Simulation summary

CuAu-ordered GaAlN2 (P-4m2)
functional: PBE+D3(BJ)
elastic constant C<sub>13</sub>: 145.0 GPa
elastic constant C<sub>33</sub>: 268.3 GPa
elastic constant C<sub>44</sub>: 160.9 GPa
Poisson's ratio from the Hill-averaged bulk and shear moduli: 0.253
empirical Vickers hardness estimate: 16.82 GPa
longitudinal acoustic velocity (polycrystalline average): 8.468 km/s

ordered MgSe<sub>0.8</sub>Te<sub>0.2</sub> (I-4m2)
functional: PBEsol
elastic constant C<sub>13</sub>: 40.08 GPa
elastic constant C<sub>33</sub>: 53.90 GPa
elastic constant C<sub>44</sub>: 20.25 GPa
Poisson's ratio from the Hill-averaged bulk and shear moduli: 0.359
longitudinal acoustic velocity (polycrystalline average): 4.335 km/s
shear sound speed (polycrystalline): 2.032 km/s